Simulation summary

Sc3Rh2Ag (P4/mmm), (110) surface, 4.5 Å film
functional: r2SCAN
work function: 3.56 eV

Ru3NiAl6 (Amm2), (010) surface, 4.3 Å film
functional: LDA
remark: doubtful
DOS within ~0.2 eV of EF: 0.706 states/eV per atom

Y2Sc2O (P4/mmm), neutral Sc-on-Y antisite, 30-atom cell
functional: r2SCAN
DOS within ~0.4 eV of EF: 1.084 states/eV per atom

MgHgZn2S4 (R3m), (11-20) surface, 9.8 Å film
functional: rMS-RPBEl
remark: doubtful: it includes the strain energy of another functional's geometry
surface energy: 0.21 J m⁻²

TaRu5Si4 (P4/mmm), (110) surface, 6.2 Å film
functional: PET-OMAD-S (machine-learned potential)
surface energy: 2.14 J m⁻²

Cr3Al4 (I4/mmm), neutral Al vacancy (next to 8 Al and 6 Cr), 35-atom cell
functional: r2SCAN
remark: doubtful: the cells may be in different spin or electronic states, so their differences needn't come from the stated change
DOS within ~0.4 eV of EF: 0.356 states/eV per atom
spin polarisation in the vicinity of the Fermi level: -24.77 %
net μ_spin per cell: 13.49 μB
largest atomic spin magnetic moment: 2.438 μB

Cu2HgGeS3Te (Cm), Bi substituting for Te, 1 in 4
functional: r2SCAN
calculated energy of the lowest unoccupied state relative to the highest occupied state: 0.000 eV

V5Ga3 (I-4m2), neutral Ga vacancy (next to 2 Ga and 10 V), 32-atom cell
functional: r2SCAN+D3(BJ)
DOS within ~0.4 eV of EF: 0.726 states/eV per atom

(010) InAl₃P₃As surface (Cm, No. 8), film 6.0 angstroms in thickness
functional: GW (G0W0@r2SCAN)
calculated bandgap energy: 1.79 eV

(100) TiPt₈ surface (I4/mmm, No. 139), film 16.6 angstroms in thickness
functional: r2SCAN+SOC
calculated bandgap energy: 0.00 eV

(100) BaCuSeF surface (P4/nmm, No. 129), film 8.3 angstroms in thickness
functional: LDA
calculated Eg^dir: 1.415 eV
observed: BaCuSeF (P4/nmm): band gap 3.0 eV (298 K, bulk, undoped)

(010) TaRh₂ surface (Cmcm, No. 63), film 11.9 angstroms in thickness
functional: WC
remark: doubtful: it includes the strain energy of another functional's geometry
surface energy: 2.85 J m⁻²

ScGaNb₂O₈ (P1̄, No. 2)
functional: PBEsol
enthalpy of formation: -2.81 eV per atom

CuAlI₄ (I4̄, No. 82), silicon dopant on an aluminum site, 1 out of 5
functional: HSE06
calculated maximum bandgap in the neighbourhood of the Fermi energy: 1.618 eV
calculated energy of the lowest unoccupied state relative to the highest occupied state: 0.869 eV
net μ_spin per cell: 1 μB
largest atomic spin magnetic moment: 0.214 μB

(001) pyrite-type LiO₂ surface, film 9.6 angstroms in thickness
functional: HISS
calculated bandgap energy: 2.28 eV

SnPt₄Se₁₀ (P3̄m1, No. 164), lead dopant on a tin site, 1 out of 4
functional: r2SCAN+D3(BJ)
remark: doubtful: the average over energy may be far from the value at the Fermi level itself, and can even change the other way
DOS within ~0.4 eV of EF: 0.143 states/eV per atom

Ta₃Cu₂ (I4/mmm, No. 139), neutral vacant tantalum site (9-fold site), supercell size: 25 atoms, chemical potential limit: Cu-rich
functional: r2SCAN
formation energy E_f: 2.89 eV

GaAl4N5 (I-4), (100) surface, 13.9 Å film
functional: LDA
remark: doubtful: it includes the strain energy of another functional's geometry
surface energy: 4.36 J m⁻²

Bi₂Ge₃O₉ (P6₃/m, No. 176), titanium dopant on a germanium site, 1 out of 6
functional: DD-r2SCANH
calculated maximum bandgap in the neighbourhood of the Fermi energy: 5.648 eV
calculated energy of the lowest unoccupied state relative to the highest occupied state: 5.648 eV

La₂NiIn₁₀ (I4/mmm, No. 139), neutral vacant lanthanum site, supercell size: 26 atoms
functional: r2SCAN
remark: doubtful
DOS within ~0.4 eV of EF: 0.305 states/eV per atom

Co2Pt2Ni4SiGe3 (I4mm)
functional: SOGGA
remark: doubtful: it includes the strain energy of another functional's geometry
alloy formation enthalpy from the P4mm parent compounds CoPtNi₂Ge₂ and CoPtNi₂Si₂: 1.184 meV/atom

(010) Rb₂Pd₃S₄ surface (Fddd, No. 70), film 5.4 angstroms in thickness
functional: HSE06
EA: 3.23 eV

Zn₂SiO₄-V (Imma, No. 74), lead dopant on a zinc site (site 3 of 3), 1 out of 8
functional: PBEsol
energy of substitution: 2.42 eV

Mg₅ZnGa₆ (Immm, No. 71), indium dopant on a magnesium site (site 1 of 3), 1 out of 15
functional: GAM
remark: doubtful: it includes the strain energy of another functional's geometry
energy of substitution: 0.32 eV

Li₂CaBr₄ (C2/m, No. 12)
functional: HSE06
minimum interatomic distance: 2.491 angstrom

LiBaBi (P4/nmm, No. 129)
functional: WC
calculated bandgap energy: 0.30 eV

pyrochlore Pb₂Ta₂O₇
functional: TPSS
remark: doubtful: it includes the strain energy of another functional's geometry
enthalpy of formation: -2.27 eV per atom

Zr4NbN4 (I4/m)
functional: PET-MAD-S 1.6 (machine-learned potential)
bulk modulus K: 208 GPa

Pd15AuIn8 (Cm)
functional: PBEsol
DOS within ~0.4 eV of EF: 0.374 states/eV per atom

Zr₂Ni₃CuGa₂ (P3m1, No. 156)
functional: HSEsol
DOS within ~0.4 eV of EF: 0.409 states/eV per atom

HfZrNb₄Al₈ (P4/mmm, No. 123)
functional: BEEF-vdW
DOS within ~0.4 eV of EF: 0.446 states/eV per atom
alloy formation enthalpy from the I4/mmm parent compounds ZrNb₂Al₄ and HfNb₂Al₄: -0.050 meV/atom

ilmenite CdSnO3 (R-3), Rh substituting for Sn, 1 in 8
functional: RS-DDH
remark: doubtful: the run may have ended in a false, metastable or unconverged electronic or spin state
calculated maximum bandgap in the neighbourhood of the Fermi energy: 1.224 eV
calculated energy of the lowest unoccupied state relative to the highest occupied state: 0.000 eV
largest atomic spin magnetic moment: 0.552 μB
observed: undoped CdSnO3 (ilmenite, R-3): band gap 3.07 eV